Calculated properties

PBEsol gives tetragonal beryllium cadmium tin antimonide BeCdSn₂Sb₄ (space group I4̄2m) a C44 of 30.91 GPa, a max. Γ phonon freq. (computed cell) of 465.8 1/cm, a Poisson's ratio (Voigt–Reuss–Hill average) of 0.287, a speed of sound (longitudinal, polycrystalline) of 3.711 km s⁻¹, a vt (polycrystal) of 2.028 km s⁻¹ and a θD^el of 215.1 K.
SevenNet-0 (machine-learned potential) predicts that tetragonal PNbO₄ (space group I4₁/a) has a C44 of 60.70 GPa, a Poisson's ratio (Voigt–Reuss–Hill average) of 0.315, a speed of sound (longitudinal, polycrystalline) of 5.710 km s⁻¹, a vt (polycrystal) of 2.966 km s⁻¹ and a θD^el of 460.8 K.
HSE06 gives rhombohedral Hf₂Mn₃Fe intermetallic (space group R3̄m) (remark: doubtful) a C44 of 69.01 GPa, a Poisson's ratio (Voigt–Reuss–Hill average) of 0.205, a speed of sound (longitudinal, polycrystalline) of 4.692 km s⁻¹, a vt (polycrystal) of 2.857 km s⁻¹ and a θD^el of 363.2 K.
Stillinger-Weber (force field) gives rhombohedral HgZn₆S₆Se (space group R3m) a C44 of 22.39 GPa, a Poisson's ratio (Voigt–Reuss–Hill average) of 0.357, a speed of sound (longitudinal, polycrystalline) of 4.853 km s⁻¹, a vt (polycrystal) of 2.288 km s⁻¹ and a θD^el of 278.2 K.
PET-OMat-S (machine-learned potential) gives BaRhCoAs2 (space group I-4m2) a C44 of 31.18 GPa, a Poisson's ratio (Voigt–Reuss–Hill average) of 0.315, a speed of sound (longitudinal, polycrystalline) of 3.698 km s⁻¹, a vt (polycrystal) of 1.923 km s⁻¹ and a θD^el of 232.2 K.
PET-MAD-S 1.6 (machine-learned potential) gives Y3Cu2Ag (space group P4/mmm) a C44 of 31.70 GPa, a Poisson's ratio (Voigt–Reuss–Hill average) of 0.306, a speed of sound (longitudinal, polycrystalline) of 4.161 km s⁻¹, a vt (polycrystal) of 2.200 km s⁻¹ and a θD^el of 262.0 K.
SevenNet-0+D3(BJ) (machine-learned potential) predicts that CaZrO3 (space group R3c) has a C44 of 68.23 GPa, a Poisson's ratio (Voigt–Reuss–Hill average) of 0.301, a speed of sound (longitudinal, polycrystalline) of 7.281 km s⁻¹, a vt (polycrystal) of 3.886 km s⁻¹ and a θD^el of 543.9 K.
MACE-MPA-0 (machine-learned potential) gives hexagonal Pd₅In intermetallic (space group P6̄2m) a C44 of 38.55 GPa, a Poisson's ratio (Voigt–Reuss–Hill average) of 0.361, a speed of sound (longitudinal, polycrystalline) of 4.261 km s⁻¹, a vt (polycrystal) of 1.985 km s⁻¹ and a θD^el of 262.8 K.
PET-OMAD-S (machine-learned potential) gives LaScPt2Zn (space group I-4m2) a C44 of 11.12 GPa, a Poisson's ratio (Voigt–Reuss–Hill average) of 0.445, a speed of sound (longitudinal, polycrystalline) of 3.394 km s⁻¹, a vt (polycrystal) of 1.073 km s⁻¹ and a θD^el of 133.2 K.
LDA predicts that cubic CuGaSn intermetallic (space group F4̄3m) has a C44 of 23.58 GPa, a Poisson's ratio (Voigt–Reuss–Hill average) of 0.374, a speed of sound (longitudinal, polycrystalline) of 3.972 km s⁻¹, a vt (polycrystal) of 1.780 km s⁻¹ and a θD^el of 227.8 K.
PET-OMat-S (machine-learned potential) predicts that trigonal zirconium vanadium carbide Zr₅VC₆ (space group P3̄m1) has a C44 of 168.9 GPa, a Poisson's ratio (Voigt–Reuss–Hill average) of 0.208, a speed of sound (longitudinal, polycrystalline) of 8.184 km s⁻¹, a vt (polycrystal) of 4.967 km s⁻¹ and a θD^el of 707.1 K.
LDA gives tetragonal HgAg₂SiTe₄ (space group I4̄2m) a C44 of 22.58 GPa, a max. Γ phonon freq. (computed cell) of 343.0 1/cm, a Poisson's ratio (Voigt–Reuss–Hill average) of 0.365, a speed of sound (longitudinal, polycrystalline) of 3.345 km s⁻¹, a vt (polycrystal) of 1.540 km s⁻¹ and a θD^el of 166.0 K.